Calculated properties

At the GGA-PBE level, KScTi2O6 (P4/mmm) shows an E_form of -2.8 eV/atom.
According to GGA-PBE, Zr4S5Se3 (Cm) (remark: doubtful: it includes the strain energy of another functional's geometry) has an E_form of -1.5 eV/atom.
According to r²SCAN, MnNi3 (P4/mmm) (remark: doubtful: it includes the strain energy of another functional's geometry) has an E_form of -0.1 eV/atom.
At the GGA-PBE level, Sr11Co2Si10 (C2/m) shows an E_form of -0.3 eV/atom.
At the GGA-PBE level, Ag5AuSn2 (Pmm2) shows an E_form of 0.0 eV/atom.
According to WC, ordered Ba0.5Sr0.5NbO3 (P4/mmm) (remark: doubtful: it includes the strain energy of another functional's geometry) has an E_form of -2.9 eV/atom.
At the LDA level, BiVSe4 (P-6m2) (remark: doubtful: the cell isn't fully relaxed) shows an E_form of -0.2 eV/atom.
According to GGA-PBEsol, CrFeCuIn (P4mm) (remark: not the ground state) has an E_form of 0.4 eV/atom.
According to revPBE, rock-salt ScBi (Fm-3m) has an E_form of -0.7 eV/atom.
At the MS2 level, Ge2Ga2Te5 (P-3m1) (remark: doubtful: it includes the strain energy of another functional's geometry) shows an E_form of -0.1 eV/atom.
At the PBEsol+D3 level, ordered Mg0.25Cd0.25Zn0.5O (Amm2) shows an E_form of -1.8 eV/atom.
According to LDA, Zn3PbO4 (R3m) (remark: doubtful: it includes the strain energy of another functional's geometry) has an E_form of -1.5 eV/atom.
According to PBE+D3, Sn3SSe5 (R3) (remark: doubtful: it includes the strain energy of another functional's geometry) has an E_form of -0.4 eV/atom.
According to GGA-PBEsol, Ga3As2Sb (Cm) has an E_form of -0.2 eV/atom.
According to PET-OMAD-S (machine-learned potential), ordered Ta0.5Nb0.5C (C2) has an E_form of -0.7 eV/atom.
At the PET-OMat-S (machine-learned potential) level, Ge2V2Te5 (P-3m1) (P-3m1-type order, 0% pairs of dissimilar atoms) (remark: doubtful: it includes the strain energy of another functional's geometry) shows an E_form of -0.1 eV/atom.